First-principles data

Compound & Space group & Functional & Result \\
\hline
strontium tin germanide (Sr$_{2}$SnGe) & Amm2, no. 38 & DFT-r2SCAN & n(Ge 4p) per atom summed over filled states 3.6; germanium 4p band centre (filled states only, Fermi level at zero) -2.22 eV \\
zirconium tin boride (Zr$_{3}$SnB) & Cmcm, no. 63 & DFT-r2SCAN & n(Zr 4d) per atom summed over filled states 3.0; zirconium 4d band centre (filled states only, Fermi level at zero) -1.68 eV; n(Sn 5s) per atom summed over filled states 1.4; tin 5s band centre (filled states only, Fermi level at zero) -7.73 eV; n(Sn 5p) per atom summed over filled states 3.0; tin 5p band centre (filled states only, Fermi level at zero) -2.48 eV \\
C$_{7}$H$_{2}$BrCl$_{2}$N & P2$_{1}$/c, no. 14 & r²SCAN+rVV10 & n(C 2p) per atom summed over filled states 2.6; mean energy of the filled carbon 2p states measured from the valence band edge -4.87 eV; n(H 1s) per atom summed over filled states 0.7; mean energy of the filled hydrogen 1s states measured from the valence band edge -5.69 eV; n(N 2p) per atom summed over filled states 3.5; mean energy of the filled nitrogen 2p states measured from the valence band edge -2.85 eV \\
Rb$_{3}$LaP$_{2}$O$_{8}$ & P$\bar{3}$m1, no. 164 & DFT-r2SCAN & n(P 3p) per atom summed over filled states 1.1; mean energy of the filled phosphorus 3p states measured from the valence band edge -4.49 eV; n(O 2p) per atom summed over filled states 5.0; mean energy of the filled oxygen 2p states measured from the valence band edge -2.24 eV \\
tantalum cobalt boride (TaCoB$_{3}$) & Cmcm, no. 63 & DFT-r2SCAN & n(Ta 5d) per atom summed over filled states 4.0; tantalum 5d band centre (filled states only, Fermi level at zero) -5.08 eV; n(Co 3d) per atom summed over filled states 7.8; cobalt 3d band centre (filled states only, Fermi level at zero) -2.45 eV; n(B 2p) per atom summed over filled states 2.6; boron 2p band centre (filled states only, Fermi level at zero) -6.22 eV \\
Y$_{4}$AsTe$_{3}$ & I4/mmm, no. 139 & r²SCAN+rVV10 & n(Y 4d) per atom summed over filled states 2.2; n(As 4s) per atom summed over filled states 1.5; arsenic 4s band centre (filled states only, Fermi level at zero) -11.42 eV; n(As 4p) per atom summed over filled states 4.0; arsenic 4p band centre (filled states only, Fermi level at zero) -3.33 eV; n(Te 5s) per atom summed over filled states 1.6 \\
Co$_{2}$BaGeAs & I4mm, no. 107 & DFT-r2SCAN & n(Ge 4p) per atom summed over filled states 3.3; germanium 4p band centre (filled states only, Fermi level at zero) -2.96 eV; n(As 4s) per atom summed over filled states 1.7; arsenic 4s band centre (filled states only, Fermi level at zero) -11.68 eV; n(As 4p) per atom summed over filled states 4.1; arsenic 4p band centre (filled states only, Fermi level at zero) -3.91 eV \\
TiVMoRh & F-43m & DFT-r2SCAN & n(Ti 3d) per atom summed over filled states 2.8; titanium 3d band centre (filled states only, Fermi level at zero) -2.50 eV; n(V 3d) per atom summed over filled states 3.8; vanadium 3d band centre (filled states only, Fermi level at zero) -2.33 eV; n(Mo 4d) per atom summed over filled states 5.6; molybdenum 4d band centre (filled states only, Fermi level at zero) -2.32 eV \\
C$_{7}$H$_{8}$CuIN$_{2}$O & P$\bar{1}$, no. 2 & r²SCAN+rVV10 & n(C 2p) per atom summed over filled states 2.6; mean energy of the filled carbon 2p states measured from the valence band edge -5.97 eV; n(O 2p) per atom summed over filled states 4.4; mean energy of the filled oxygen 2p states measured from the valence band edge -5.84 eV; n(I 5p) per atom summed over filled states 5.6; mean energy of the filled iodine 5p states measured from the valence band edge -2.21 eV \\
Rb$_{2}$Cs$_{2}$OI$_{2}$ & I4/mmm, no. 139 & r²SCAN+rVV10 & n(Cs 5p) per atom summed over filled states 6.0; mean energy of the filled cesium 5p states measured from the valence band edge -9.28 eV; n(Rb 4p) per atom summed over filled states 6.0; mean energy of the filled rubidium 4p states measured from the valence band edge -11.45 eV; n(O 2p) per atom summed over filled states 5.5; mean energy of the filled oxygen 2p states measured from the valence band edge -0.39 eV \\
YTaCo intermetallic & P4/nmm, no. 129 & DFT-r2SCAN & n(Y 4d) per atom summed over filled states 2.1; yttrium 4d band centre (filled states only, Fermi level at zero) -1.60 eV; n(Ta 5d) per atom summed over filled states 4.1; tantalum 5d band centre (filled states only, Fermi level at zero) -2.31 eV; n(Co 3d) per atom summed over filled states 7.9; cobalt 3d band centre (filled states only, Fermi level at zero) -1.97 eV \\
TiRh$_{6}$In$_{5}$ intermetallic & Cmmm, no. 65 & DFT-r2SCAN & n(In 5p) per atom summed over filled states 2.1; indium 5p band centre (filled states only, Fermi level at zero) -4.11 eV \\
CePuMg$_{2}$Hg$_{4}$ intermetallic & R$\bar{3}$m, no. 166 & DFT-r2SCAN & n(Pu 5f) per atom summed over filled states 5.6; plutonium 5f band centre (filled states only, Fermi level at zero) -1.02 eV; n(Hg 5d) per atom summed over filled states 9.9; mercury 5d band centre (filled states only, Fermi level at zero) -7.77 eV \\
C$_{4}$H$_{12}$AgNS$_{5}$ & Cc, no. 9 & r²SCAN+rVV10 & n(H 1s) per atom summed over filled states 0.6; mean energy of the filled hydrogen 1s states measured from the valence band edge -6.83 eV; n(S 3p) per atom summed over filled states 4.1; mean energy of the filled sulfur 3p states measured from the valence band edge -3.55 eV \\
Cr3Rh3S8 & P-1 & DFT-r2SCAN & n(Cr 3d) per atom summed over filled states 4.8; chromium 3d band centre (filled states only, Fermi level at zero) -2.88 eV; n(Rh 4d) per atom summed over filled states 7.9; rhodium 4d band centre (filled states only, Fermi level at zero) -3.20 eV; n(S 3p) per atom summed over filled states 4.5; sulfur 3p band centre (filled states only, Fermi level at zero) -4.51 eV \\
V$_{3}$SiC$_{2}$ & P6$_{3}$/mmc, no. 194 & DFT-r2SCAN & n(V 3d) per atom summed over filled states 3.9; vanadium 3d band centre (filled states only, Fermi level at zero) -3.34 eV; n(Si 3p) per atom summed over filled states 2.8; silicon 3p band centre (filled states only, Fermi level at zero) -4.34 eV; n(C 2p) per atom summed over filled states 3.3; carbon 2p band centre (filled states only, Fermi level at zero) -4.86 eV \\
Ba$_{2}$SrIn$_{3}$ intermetallic & Cmmm, no. 65 & DFT-r2SCAN & n(Ba 5p) per atom summed over filled states 6.0; barium 5p band centre (filled states only, Fermi level at zero) -14.07 eV; n(In 5s) per atom summed over filled states 1.7; indium 5s band centre (filled states only, Fermi level at zero) -5.03 eV; n(In 5p) per atom summed over filled states 2.6; indium 5p band centre (filled states only, Fermi level at zero) -1.06 eV \\
Ag$_{2}$Au$_{3}$In$_{2}$ intermetallic & C2/m, no. 12 & DFT-r2SCAN & n(In 5p) per atom summed over filled states 2.4; indium 5p band centre (filled states only, Fermi level at zero) -3.89 eV \\
RbC4N5 & P21/c & DFT-r2SCAN & n(Rb 4p) per atom summed over filled states 6.0; mean energy of the filled rubidium 4p states measured from the valence band edge -8.17 eV; n(C 2p) per atom summed over filled states 2.6; mean energy of the filled carbon 2p states measured from the valence band edge -4.86 eV; n(N 2p) per atom summed over filled states 3.4; mean energy of the filled nitrogen 2p states measured from the valence band edge -2.62 eV \\
Zr2Ru6C & Fm-3m & DFT-r2SCAN & n(Zr 4d) per atom summed over filled states 2.9; zirconium 4d band centre (filled states only, Fermi level at zero) -2.43 eV; n(Ru 4d) per atom summed over filled states 7.2; ruthenium 4d band centre (filled states only, Fermi level at zero) -2.36 eV; n(C 2p) per atom summed over filled states 3.1; carbon 2p band centre (filled states only, Fermi level at zero) -5.52 eV \\
ZrMnIr$_{2}$ intermetallic & P4/mmm, no. 123 & DFT-r2SCAN & n(Zr 4d) per atom summed over filled states 3.1; zirconium 4d band centre (filled states only, Fermi level at zero) -3.48 eV; n(Mn 3d) per atom summed over filled states 5.5; manganese 3d band centre (filled states only, Fermi level at zero) -3.16 eV; n(Ir 5d) per atom summed over filled states 8.1; iridium 5d band centre (filled states only, Fermi level at zero) -3.05 eV \\
CMnO7S & P21/m & r²SCAN+U+rVV10 & n(O 2p) per atom summed over filled states 4.7; mean energy of the filled oxygen 2p states measured from the valence band edge -3.61 eV \\
FeCa$_{2}$AsO$_{6}$ & P4mm, no. 99 & r²SCAN+U & n(O 2p) per atom summed over filled states 5.2; mean energy of the filled oxygen 2p states measured from the valence band edge -2.84 eV \\
calcium scandium oxide (CaSc$_{4}$O$_{6}$) & Cmcm, no. 63 & DFT-r2SCAN & n(Sc 3d) per atom summed over filled states 1.5; scandium 3d band centre (filled states only, Fermi level at zero) -5.11 eV; n(O 2p) per atom summed over filled states 5.0; oxygen 2p band centre (filled states only, Fermi level at zero) -6.42 eV \\